| crystal | symmetry | system | functional | remark | result |
|---|---|---|---|---|---|
| amorphous HfO2 with 6.7 OH per nm², then modified (added HCl: 3.3 per nm²) | - | recoil ejection of HfCl(OH2) from the surface, kick along the outward normal to the group fragment of 1 Hf, 1 Cl, 1 O and 2 H as a whole, which has 5 Hf-O bonds to the surface and whose Hf lies 2.37 Å below the highest atom, 1.19 nm² cell at 0 K | r2SCAN molecular dynamics | not checked against measurements; may be off, as the trajectory didn't conserve energy well; a learned potential made the glass | estimated outward translational kinetic energy of emitted HfCl(OH)3 far from the surface, given a recoil of 11.6 eV 0.36 eV |
| unmodified ZrO2(-111) in the monoclinic phase | - | ordered monolayer of the carboxylic acid C13H10O2 (R-COOH → RCOO* + H*, R = biphenyl-4-yl, H* on a surface anion), 4.51 molecules per nm², 2 per cell | BEEF-vdW on rev-vdW-DF2 geometries | not checked against measurements | monolayer formation energy per molecule from the uncoated substrate and the vapor (negative values favorable) -2.01 eV |
| amorphous In-Ga-Zn oxide (In:Ga:Zn = 1:4:1) | - | O atom (bonded to 3 Ga; 2.79 Å from the defect) at an O vacancy (charge +2; the missing O was bonded to 1 In and 2 Ga; nearest metals Ga at 2.6 Å, In at 2.6 Å, Ga at 2.8 Å, Ga at 3.0 Å and Ga at 3.2 Å) | HSE06 on r2SCAN geometries | such values missed their lab check; a learned potential made the glass | oxygen-17 quadrupolar coupling C_Q 5.27 MHz |
| V_N + 2H defect close to the Si3N4/Si(001) interface | - | 3.7 Å into the amorphous Si3N4 from interface 1 | r²SCAN | one site in one model; one charge is only metastable; the glass itself may hold the carrier; the passivant doesn't stay bonded at the defect; the defect moves or rebonds away from this site; the same calculation in HSE06 missed its lab check | thermodynamic charge-state transition energy (+3/+1) from the top of the silicon valence band -0.75 eV |
| diffusion of the pair of substitutional W and a vacancy on Ti sites along the (131) twin boundary in C54 TiSi2 | - | with a the shortest axis and c the longest | r²SCAN | not checked against measurements; a lower path may exist | migration energy barrier in the [10-1] direction 4.99 eV; lowest-direction migration energy relative to bulk -0.62 eV; migration barrier in the easiest direction minus the bulk's, plus the segregation energy -1.72 eV |
| OH-terminated amorphous SiO2 (4.1 OH nm⁻²) | - | band of the O-H stretch of hydrogen-bonded OH bonded to Si (the lower in wavenumber of 2 such; one mode per cell) at the reacting site before the step (O)2Hf(NEtMe)2* + H2O → (O)2Hf(NEtMe)(OH)* + HNEtMe (earlier: Hf(NEtMe)4 binds at O-H and loses NEtMe as HNEtMe, then the grafted group loses NEtMe as HNEtMe to another O-H), 1.5 nm² cell | GGA-PBEsol | not checked against measurements; one small patch, and a learned potential made the glass; rough, from few k-points | in-plane IR intensity per cell (x + y) 2300 km/mol |
| B diffusion into the Mo(100) surface | - | 1.3 B atoms/nm², from its most stable site on the surface to that up to 2.15 Å deep | RPBE on rescaled rev-vdW-DF2 geometries | not checked against measurements; the saddle leads to a state with a displaced host atom | Ea (overall, without ZPE) 2.13 eV |
| O diffusion into the Ru(10-10) surface | - | the most weakly bound atom of an adsorbed layer of 14.4 O atoms/nm² (10 per cell), with the others left on the surface, from its most stable site on the surface to that up to 2.15 Å deep | BEEF-vdW + harmonic transition-state theory on rescaled rev-vdW-DF2 geometries and vibrations | not checked against measurements; metastable, as a structure with a displaced host atom lies lower | decadic logarithm of the 200 °C rate coefficient in s⁻¹ 6.4; decadic logarithm of the 300 °C rate coefficient in s⁻¹ 7.6; decadic logarithm of the 400 °C rate coefficient in s⁻¹ 8.4 |
| Rh(CH2CHCH2)3* → Rh(CH2CHCH2)2* + CH2CHCH2* on Rh(111) precovered with 3.8 I atoms/nm² | - | 1.57 nm² cell | rev-vdW-DF2 | this method puts whole depositions too far uphill | surface reaction energy ΔE, each adsorbate in its own cell -1.92 eV |
| platinum dialuminide | Fm-3m, cubic | fluorite-type structure, in tension along [210], other stresses relaxed | r²SCAN | past the first instability in r2SCAN | volume change at 25% tensile strain 8.3 %; volume change at 27.5% tensile strain 9.7 %; volume change at 30% tensile strain 10.8 %; volume change at 32.5% tensile strain 12.1 %; volume change at 35% tensile strain 13.4 %; volume change at 37.5% tensile strain 14.8 % |
| non-crystalline Ga-Zn oxide of metal composition Ga:Zn = 5:1 | - | Zn atom (with a share of the trapped electrons; neighbours O at 1.93, 2.00 and 2.12 Å; nearest metal Ga at 2.58 Å; 1.67 Å from the defect) at an O vacancy with one H 2.4 Å away (charge -1; as H on metal; the missing O was bonded to 2 Ga and 1 Zn; the metals nearest to the vacant site are Ga at 1.5 Å, Zn at 1.7 Å, Ga at 2.1 Å, Ga at 2.6 Å and Ga at 2.9 Å) | r²SCAN | such values missed their lab check; a learned potential made the glass; metals trap two of the electrons; the sign means little, as η is near 1 | ⁶⁷Zn C_Q 12.9 MHz; quadrupole asymmetry parameter η 0.99 |
| an adlayer of CH3O on Al/Ru-terminated RuAl(110) | - | 1.01 nm² cell | rev-vdW-DF2 | - | Φ at 1.0 adsorbates per nm² 4.40 eV; mean Bader partial charge summed over each adsorbate, at 1.0 adsorbates per square nanometer -0.84 e; Φ at 3.0 adsorbates per nm² 3.60 eV; mean Bader partial charge summed over each adsorbate, at 3.0 adsorbates per square nanometer -0.87 e; Φ at 3.9 adsorbates per nm² 3.26 eV; mean Bader partial charge summed over each adsorbate, at 3.9 adsorbates per square nanometer -0.86 e |